HfNb2Si6 in C222
functional: PET-OMat-S (machine-learned potential)
energy of formation: -0.51 eV/atom

ScPt6Cu in P4/mmm
functional: BEEF-vdW
energy of formation: -0.56 eV/atom